Simulation summary

Q: What does PBEsol give for polar orthorhombic (Pca21) Hf0.5Zr0.5O2 with La on 3.12% of the cation sites, Al on 3.12% of the cation sites and compensating vacancies on 1.56% of the O sites (stress-free, one quasi-random Hf15Zr15LaAlO63 cell, single domain, axis 1 the long one and 3 along the polarization as counted from fluorite) (remark: not checked against measurements)?
A: The piezoelectric charge constant d33 is -3.1 pm/V, the piezoelectric charge constant d31 is -1.7 pm/V, the piezoelectric charge constant d32 is -3.1 pm/V, the piezoelectric charge constant d15 is -2.3 pm/V, the piezoelectric charge constant d24 is 7.0 pm/V and the thin-film piezoelectric coefficient d33,f along c, substrate-clamped is -4.62 pm/V.

Task: estimate the PBEsol result for wurtzite ZnO with 8.33% Li and 8.33% Al on the cation sublattice (stress-free, one quasi-random Zn40Li4Al4O48 cell, single domain) (remark: the same calculation in r2SCAN+rVV10 missed its lab check).
Answer: piezoelectric charge constant d33 12.3 pm/V, piezoelectric charge constant d31 -6.0 pm/V, piezoelectric charge constant d15 -12.6 pm/V and thin-film piezoelectric coefficient d33,f along c, substrate-clamped 6.25 pm/V

Q: What does PBEsol give for wurtzite AlN alloyed with In at 8.33% of cation sites, where In-containing and In-free basal cation planes alternate (stress-free, Al44In4N48 cell, single domain) (remark: the same calculation in r2SCAN+rVV10 missed its lab check)?
A: The piezoelectric charge constant d33 is 5.7 pm/V, the piezoelectric charge constant d31 is -2.5 pm/V, the piezoelectric charge constant d15 is -3.5 pm/V and the thin-film piezoelectric coefficient d33,f along c, substrate-clamped is 4.24 pm/V.

Q: What does LDA give for wurtzite Al0.67Sc0.33N with 8.33% Ca and 8.33% Si on the cation sublattice (stress-free, one quasi-random Al24Sc16Si4Ca4N48 cell, single domain) (remark: the same calculation in r2SCAN+rVV10 missed its lab check)?
A: The piezoelectric charge constant d33 is 41.5 pm/V, the piezoelectric charge constant d31 is -14.8 pm/V, the piezoelectric charge constant d15 is -3.0 pm/V and the thin-film piezoelectric coefficient d33,f along c, substrate-clamped is 17.62 pm/V.

Task: estimate the r²SCAN+rVV10 result for wurtzite AlN with Zn on 25% of the cation sites and Ti on 25% of the cation sites (stress-free, one quasi-random Al24Zn12Ti12N48 cell, single domain) (remark: this method missed its lab check).
Answer: piezoelectric charge constant d33 9.5 pm/V, piezoelectric charge constant d31 -3.7 pm/V, piezoelectric charge constant d15 -2.4 pm/V and thin-film piezoelectric coefficient d33,f along c, substrate-clamped 5.93 pm/V

Q: What does LDA give for polar orthorhombic Hf0.5Zr0.5O2 whose cation sites are 3.12% Al and 3.12% Ga, with 1.56% of the O sites vacant to compensate (stress-free, one quasi-random Hf15Zr15AlGaO63 cell, single domain, axis 1 the long one and 3 along the polarization as counted from fluorite) (remark: not checked against measurements)?
A: The piezoelectric charge constant d33 is -2.9 pm/V, the piezoelectric charge constant d31 is -2.2 pm/V, the piezoelectric charge constant d32 is -2.0 pm/V, the piezoelectric charge constant d15 is -4.7 pm/V, the piezoelectric charge constant d24 is 16.8 pm/V and the thin-film piezoelectric coefficient d33,f along c, substrate-clamped is -4.25 pm/V.

Task: estimate the r2SCAN result for wurtzite AlN with Nd on 4.17% of the cation sites (stress-free, one quasi-random Al46Nd2N48 cell, single domain) (remark: the same calculation in r2SCAN+rVV10 missed its lab check).
Answer: piezoelectric charge constant d33 5.4 pm/V, piezoelectric charge constant d31 -2.2 pm/V, piezoelectric charge constant d15 -3.3 pm/V and thin-film piezoelectric coefficient d33,f along c, substrate-clamped 4.09 pm/V

Task: estimate the PBEsol result for wurtzite AlN with 12.5% Zn and 12.5% Hf on the cation sublattice (stress-free, one quasi-random Al36Zn6Hf6N48 cell, single domain) (remark: the same calculation in r2SCAN+rVV10 missed its lab check).
Answer: piezoelectric charge constant d33 14.6 pm/V, piezoelectric charge constant d31 -5.5 pm/V, piezoelectric charge constant d15 -3.3 pm/V and thin-film piezoelectric coefficient d33,f along c, substrate-clamped 9.25 pm/V